DFT results

rev-vdW-DF2 run on CHOH* → HCO* + H* step on the Ni-terminated δ-Ni2Si(100) slab (axes b < a < c) finished: O-H distance in the transition state (breaking bond) = 1.44 Å, magnitude of the transition state's imaginary frequency (rigid slab) = 779 cm-1, net Bader charge on the adsorbate in the transition state = -0.14 e, zero-point correction to the forward barrier = -0.21 eV
DFT-PBEsol run on Sb_2 on α-cristobalite SiO2(101) with 4.9 F/nm², adsorbed without reacting with the surface (remark: the same calculation in r2SCAN+rVV10 missed its lab check) finished: energy of the heaped or upright form less the flat-lying form = 0.01 eV
ωB97M-V/SMD//B3LYP-D4 run on the aqueous oxidation of the Ge-Si bond of GeH(OH)2-SiH3 (a cluster model of SiGe) by HO2⁻, 3 further explicit waters, etchant at 1 mol/L, multistep oxidation (remark: this method missed its lab check; ωB97M-V's barriers for Ge and SiGe are far above those from measured etch rates) finished: gas-phase electronic part of the Gibbs energy barrier at 25 °C = -111.8 kJ/mol, continuum solvation part of the Gibbs energy barrier at 25 °C = 77.9 kJ/mol, zero-point part of the Gibbs energy barrier at 25 °C = 9.8 kJ/mol, thermal enthalpy part of the Gibbs energy barrier at 25 °C = -1.6 kJ/mol, entropic (-TΔS) part of the Gibbs energy barrier at 25 °C = 55.8 kJ/mol
PBE0-D3(BJ)//ωB97X-D3(BJ) run on the gas-phase dissociative ionization e⁻ + SiCl3(OH) → SiCl2(OH) + Cl⁺ + 2 e⁻ (remark: not checked against measurements) finished: thermochemical threshold energy at 0 K = 17.65 eV
HSE06-D3(BJ)//r2SCAN+rVV10 run on monolayer MoS2, with one top S in 16 missing, etch step SOCl2(g) → Cl (on 3 Mo) + SOCl (near the surface, with no covalent bond to it) (SOCl2 breaking its S-Cl bond), supercell cross-section 1.40 nm² (remark: not checked against measurements; the path was followed in a higher electronic state) finished: reaction energy (from the separated reactants to the product) = -1.65 eV
transition-state theory on RPBE//r2SCAN+rVV10 run on otherwise H-saturated Ge(001)(2×1), reaction Ge2H6(g) → GeH3* + GeH3* (dissociative adsorption; GeH3 goes to the Sn atom and GeH3 to the Ge atom) at the two atoms of one dimer (bare Ge and bare Sn), periodic surface cell, 2.56 nm² (remark: r2SCAN+rVV10 missed its lab check on barriers; a lower path may exist) finished: log10 of the rate of crossing the barrier in s⁻¹ (from the gas at 1 Torr, per free site, 300 °C) = -9.2, log10 of the rate of crossing the barrier in s⁻¹ (from the gas at 1 Torr, per free site, 400 °C) = -7.6, log10 of the rate of crossing the barrier in s⁻¹ (from the gas at 1 Torr, per free site, 500 °C) = -6.3
ωB97X-D3(BJ) run on gas-phase ligand exchange Rh(acac)3 + AlH3 → RhH(acac)2 + AlH2(acac), acac: acetylacetonate finished: Rh-H distance (new bond in the first product) = 1.49 Å, Rh-H Mayer bond order (new bond in the first product) = 0.98, Hirshfeld charge on the Rh in the first product = 0.45 e, Al-O distance (new bond in the second product) = 1.84 Å, Al-O Mayer bond order (new bond in the second product) = 1.38, Hirshfeld charge on the Al in the second product = 0.41 e
RPBE ΔSCF on r2SCAN+rVV10 geometries run on Mo(110) (clean surface), surface Mo atom (bonded to 10 Mo, and to 3 C of the adsorbate; level with the adsorbate-free surface's top heavy atom) beside intact adsorbed PhSH, surface concentration Γ = 0.89 nm⁻² (remark: its lab check passed, but had no case like this; at best metastable, as a reacted form is lower) finished: core-level Mo 3d5/2 binding energy (from the Fermi level, calibrated to one measured line) = 227.70 eV, core-level Mo 3d5/2 binding-energy shift (relative to the substrate's own line) = -0.20 eV
harmonic transition-state theory on r2SCAN+rVV10//rev-vdW-DF2 run on Rh(acac)3* decomposition to Rh(CH3C(O)CHC(CH2)O)(acac)2* and H* over Rh(211), acac: acetylacetonate (remark: the same calculation in rev-vdW-DF2 missed its lab check on barriers; the slab's lower magnetic state isn't used) finished: log10 of the forward rate constant in s⁻¹ (200 °C) = 11.2, log10 of the forward rate constant in s⁻¹ (300 °C) = 11.3, log10 of the forward rate constant in s⁻¹ (400 °C) = 11.3, log10 of the backward rate constant in s⁻¹ (300 °C, per site at unit coverages) = -8.3, log10 of the reaction probability per collision from the gas (300 °C) = 0.0
BEEF-vdW + harmonic transition-state theory on rescaled rev-vdW-DF2 geometries and vibrations run on inward H diffusion at Ir(111), hydrogen coverage 1.7 nm⁻², from the most favorable site on the surface to the most favorable one at most 2.15 Å beneath it, neglecting quantum tunneling finished: log10 of the rate constant in s⁻¹ (200 °C) = -4.5, log10 of the rate constant in s⁻¹ (300 °C) = -1.5, log10 of the rate constant in s⁻¹ (400 °C) = 0.6
optB88-vdW//rev-vdW-DF2 run on Me-amd adsorbed on Ru(10-11), Me-amd: N,N'-dimethylacetamidinate (remark: the same calculation in rev-vdW-DF2 missed its lab check) finished: formation energy (against CH4(g), NH3(g) and H2(g)) = 1.98 eV
rev-vdW-DF2 run on the sublimation In2(C8H18As)2(Et)4(s) → In2(C8H18As)2(Et)4(g) (C8H18As has SMILES CC(C)(C)[As-]C(C)(C)C), molecular crystal, space group P2/c, 2 formula units per primitive cell (remark: this method missed its lab check on differences between like compounds; this functional's sublimation energies depend on the pseudopotentials) finished: static sublimation energy (no vibrations) = 156.0 kJ/mol, sublimation enthalpy at 298 K (estimated as the static energy minus 2RT) = 151.0 kJ/mol, energy to separate the crystal into unrelaxed molecules = 163.6 kJ/mol, energy change of a free molecule on relaxing from its shape in the crystal = -7.6 kJ/mol
LAK + Landauer transport run on asymmetric 48.9° grain boundary (1 -4 0)/(-10 -2 7) (Σ51) in fcc Cu (remark: the same calculation in r2SCAN missed its lab check) finished: specific resistance = 0.204 fΩ m², mean electron reflection probability (incident from the (1 -4 0) grain) = 18.0 %, mean electron reflection probability (incident from the (-10 -2 7) grain) = 19.8 %, Landauer conductance per area = 0.9292 ×10¹⁵ S/m²
r2SCAN+rVV10 on rev-vdW-DF2 geometries run on hydroxylated α-Al2O3(0001) surface with 15.3 bridging OH groups per nm², ordered monolayer of the silanetriol C2H8O3Si (O-H* + R-Si(OH)3 → O-Si(OH)2R* + H2O, R = ethyl), 5.11 molecules/nm², 1 per cell (remark: this kind of calculation missed its lab check; such changes were mostly too negative; the silanes aren't cross-linked) finished: change in work function on coating (the step in the vacuum level, with no band bending) = 1.06 eV
LAK run on Y3PbC (space group Pm-3m), r2SCAN structure finished: mean Fermi velocity = 4.56 ×10⁵ m/s
transition-state theory on HSE06-D3(BJ)//r2SCAN+rVV10 run on amorphous Si3N4 with 4.3 NH2 and 4.3 NH per nm², reaction N-H* + Ru(tmm)(CO)3 → N-Ru(CO)3(tmm·H)* (Ru(tmm)(CO)3 = tricarbonyl(trimethylenemethane)ruthenium) at a full inhibitor layer of acetic acid (bound by AcOH + NH2* → C2H3O2* + NH3; 4.3 per nm²), 1.16 nm² cell, gas at 10 Pa (remark: not checked against measurements; its edge-sharing tetrahedra may be unusually reactive; one patch of a glass that a learned potential made; other bonds change too; the product can fall back, so it assumes a further step that takes 1 s; the slab has a lower form; with estimated vibrations) finished: log10 of the net rate per site in s⁻¹, ignoring competing reactions (150 °C) = -26.8, log10 of the net rate per site in s⁻¹, ignoring competing reactions (250 °C) = -24.2, log10 of the net rate per site in s⁻¹, ignoring competing reactions (350 °C) = -22.5
DFT-PBEsol run on Re-segregated Mo(110)/3C-SiC(111) coincidence interface, Si-terminated, area per solute 0.84 nm², supercell with 6:5 surface cells, rotation angle 19.5°, in-plane strains in SiC of 2.3% and 0.2% (remark: not checked against measurements; an idealized interface, with no sites tried inside the SiC) finished: segregation energy from a substitutional site in bulk Mo (negative if bound) (most stable site) = -0.21 eV
LC-ωPBE-D3(BJ)/SMD//B3LYP-D4 run on HF-mediated hydrolysis of the Si–Cl bond on halogen-etched silicon in aqueous media (cluster model: SiH2(SiH3)–Cl), 3 additional explicit H₂O, etchant at 1 mol L⁻¹, alternative pathway (direct, no adduct) rather than the lowest found (remark: this method missed its lab check) finished: Gibbs energy barrier at 25 °C (largest rise from the reactants or any minimum reached first) = 47.4 kJ/mol
transition-state theory on ωB97M-V//r2SCAN+rVV10 run on amorphous WO3 with 4.1 OH/nm² (model of the native oxide on W), MoO2Cl2 adsorbed on a full inhibitor layer of (dimethylamino)trimethylsilane (bound by SiMe3(NMe2) + H* → SiC3H9* + C2H7N; 2.7 per nm²), A = 1.46 nm², P = 10 Pa (remark: not checked against measurements; one patch of a glass that a learned potential made; with estimated vibrations) finished: log10 of the equilibrium fractional coverage by the intact molecule, ignoring reactions (400 °C) = -10.0
r2SCAN+rVV10 run on Y-substituted wurtzite Al0.75Sc0.25N (16.7% cation-site substitution), (0001)-oriented film at 0% biaxial strain, single Al28Sc12Y8N48 special quasirandom structure finished: mean Born effective charge of N (perpendicular to c) = -2.84 e, mean Born effective charge of N (along c) = -2.98 e
DFT-r2SCAN run on amorphous indium gallium zinc oxide with an atomic ratio of In:Ga:Zn = 5:1:6, O atom (bonded to 1 In and 3 Zn; 3.10 Å from the defect) at an O vacancy holding one H (charge +1; as H on metal; the missing O was bonded to 2 In and 2 Zn; nearest metals Zn at 2.2 Å, In at 2.2 Å, Zn at 2.6 Å, Zn at 2.6 Å and In at 2.7 Å) (remark: such values missed their lab check; a learned potential made the glass) finished: quadrupole coupling C_Q of ¹⁷O = -2.62 MHz, field-gradient asymmetry η = 0.58
r2SCAN-D4/SMD//B3LYP-D4 run on the aqueous cleavage of the Si-O bond of Si(CH3)2(OH)-OH (a cluster model of a low-k organosilicate) by HF, 3 further explicit waters, etchant at 1 mol/L, an alternative to the lowest path found, direct path with no adduct (remark: this method missed its lab check) finished: Gibbs energy barrier at 25 °C (largest rise from the reactants or any minimum reached first) = 90.7 kJ/mol
r2SCAN on HSE06 geometries run on hexagonal lanthanum oxide (space group P-3m1), point defect Al_La, charge -1, spin 1/2, about Cs symmetry, nucleus: La with 7 O at 2.37 to 2.83 Å, 3.9 Å from the atom with the most spin (remark: hardly checked against measurements for such a metal; the cell is far too small for this state; the orbital term is left out, and may be large; the isotropic part lacks core polarization) finished: isotropic ¹³⁹La hyperfine coupling a = -9.37 MHz, axial ¹³⁹La hyperfine coupling b (A∥ = a + 2b) = 3.43 MHz
ωB97M-V/SMD//B3LYP-D4 with no outer waters run on [In(H2O)6]³⁺(aq) + H2PO2⁻(aq) ⇌ [In(H2PO2)(H2O)5]²⁺(aq) + H2O, ligand, in any protonation state: hypophosphite (remark: this method missed its lab check; the method's mean absolute error on like measurements is 8.1 log units) finished: log10 of the binding constant at 25 °C = 11.3, standard Gibbs energy of reaction at 25 °C = -64.4 kJ/mol
r2SCAN-D4//ωB97X-D3(BJ) run on gas-phase dissociative ionization e⁻ + n-C3F7OCF=CF2 → n-C3F7⁺ + CF2CFO + 2 e⁻, parent molecule: perfluoro(propyl vinyl ether) finished: thermochemical threshold energy at 0 K = 10.93 eV
B3LYP-D4/C-PCM run on second transition state in the aqueous cleavage of the Si-N bond of Si(NH2)2(OH)-NHSiH3 (a cluster model of silicon nitride) by water (helped by NH4⁺), 3 further explicit waters, etchant at 1 mol/L, associative path; at this point: H transfer finished: Si-N distance (bond to the leaving group) = 1.887 Å, magnitude of the imaginary frequency = 1092 cm-1
DFT-r2SCAN run on amorphous-phase Ga2O3, Ga atom (with a share of the trapped electrons; neighbours O at 1.81, 1.91 and 1.96 Å; nearest metal Ga at 2.48 Å; 1.55 Å from the defect) at an O vacancy (charge 0; the missing O was bonded to 4 Ga; nearest metals Ga at 1.5 Å, Ga at 1.8 Å, Ga at 2.3 Å, Ga at 2.3 Å and Ga at 3.4 Å) (remark: a learned potential made the glass) finished: gain of s electrons in the atom's sphere (relative to the same atom without the defect) = 0.10
ωB97M-V//ωB97X-D3(BJ) run on gas-phase ion-pair formation e⁻ + GeHMe → GeH⁺ + CH3⁻ + e⁻ (remark: not checked against measurements) finished: thermochemical threshold energy at 0 K = 10.32 eV
r2SCAN+rVV10 run on AlF3/α-AlF3(01-12) with one AlF3 unit added, reaction AlCl* + F* + SiCl4(g) → AlCl2* + SiFCl3(g) at the added Al atom (originally bonded to 5 F), 1.92 nm^2 surface supercell (remark: not checked against measurements; a state may be metastable) finished: reaction energy of the ligand's uptake = -0.08 eV
ωB97M-V//ωB97X-D3(BJ) run on MoO2Cl2(OH2)⁺ → MoO2Cl2⁺ + H2O (gas phase) (remark: not checked against measurements) finished: dissociation energy at 0 K = 1.60 eV
DFT (LDA) run on La/Ga co-doped SrTiO3 perovskite (4 La replacing Sr and 4 Ga replacing Ti per 8 f.u.), single stress-free SQS cell, P1, axes a_pc ≤ b_pc ≤ c_pc (remark: not checked against measurements; omits the quantum motion that keeps real SrTiO3 non-polar; includes local shifts around the defects) finished: mean polar displacement of Ti along a = 0.012 Å, mean polar displacement of Ti along b = 0.010 Å, mean polar displacement of Ti along c = 0.011 Å
r2SCAN+rVV10 run on a shorted capacitor of polar (Pca21) ZrO2 (001) between Nb(110) electrodes, 8 cation planes thick, bcc Nb strained to fit the film, abrupt single-domain model, polarization counted from cubic fluorite, planes counted from the interface that the polarization points away from (remark: not checked against measurements) finished: density of states at the Fermi level in cation plane 7 = 0.036 per eV per cation, density of states at the Fermi level in cation plane 8 = 0.25 per eV per cation